DFT results

Compound; Space group; Theory; Remark; Result
BaPt3AuGa; P-6m2; r2SCAN; -; "Vzz at the Ba nucleus 7.39 ×10²¹ V/m²; ηQ(Ba) 0.00; unsigned quadrupole coupling constant (QCC) of Ba 42.2 MHz; highest Ba NQR frequency 21.1 MHz; Vzz at the Ga nucleus -9.93 ×10²¹ V/m²; ηQ(Ga) 0.00"
MoNaK2F6; Fm-3m; r2SCAN+U; -; "closest Mo–F contact distance 2.05 angstrom; closest Na–F contact distance 2.20 angstrom; closest K–F contact distance 3.01 angstrom"
InEuGe2O7; C2; r2SCAN; -; "energy above the convex hull 19 meV per atom; cohesive energy per atom 5.09 eV/atom; mass density 5.79 g/cm3"
CrLiPO4; P2_1/m; r2SCAN+U; -; Curie–Weiss θ -260 K
BiPtMg; F-43m; r2SCAN; -; "imaginary part of the interband dielectric function at 3 eV 15; imaginary part of the interband dielectric function at 5 eV 7.2"
NaAgPb2I6; R3; r2SCAN+rVV10; -; "mean net atomic charge of Na from Bader analysis 0.86 e; mean net atomic charge of Ag from Bader analysis 0.42 e; mean net atomic charge of Pb from Bader analysis 1.02 e; mean net atomic charge of I from Bader analysis -0.55 e"
PaCrS4; C2/c; HSE06; -; "calculated direct gap Eg^dir 2.21 eV; calculated Eg^SOC 2.00 eV"
InZn2Mg; P4/mmm; r2SCAN; -; "real part of the dielectric function at 633 nm -44; imaginary part of the dielectric constant at a wavelength of 633 nm 25"
ZnIrRhV; Pmm2; r2SCAN; -; "magnetisation μ0M 0.20 T; spin polarisation P(EF) 17 %"
AlBaSbSe4; P2_1/m; r2SCAN+rVV10; -; stiffness matrix element C46 -3.6 GPa
Ca4P2O; I4/mmm; r2SCAN shifted to the HSE06 gap; -; "n(0) 2.52; ε∞ 6.34; RI at 589 nm 2.82; Δn(λ → ∞) 0.076; 589 nm birefringence 0.196; direct absorption edge (α = 1 μm⁻¹) 2.31 eV"
Sn4AgPd; P4/mmm; r2SCAN; metallic, and in good metals electrons carry most of the heat; "electronic thermal conductivity κe at 300 K estimated using the Wiedemann-Franz law 41 W/(m K); B/G ratio 6.19; vl 3.35 km s⁻¹; sound velocity vT (shear mode) 1.22 km s⁻¹; vm 1.39 km s⁻¹; Debye temperature TD 143 K; κph,min 0.39 W/(m K)"
Sc4BBr2Cl3; C2/m; r2SCAN; -; "reflectance at 450 nm 16 %; reflectance at 550 nm 26 %; reflectance at 633 nm 31 %; reflectance at 650 nm 30 %"
Ga4CoLa; Pmma; r2SCAN; -; "closest Co–Ga contact distance 2.28 angstrom; closest La–Co contact distance 3.04 angstrom"
Sn2CdO2Br2; C2/m; r2SCAN+rVV10; -; cell volume per atom 22.4 Å³ per atom
Ti2HfAs2; P4/mbm; r2SCAN; -; cell volume per atom 16.9 Å³ per atom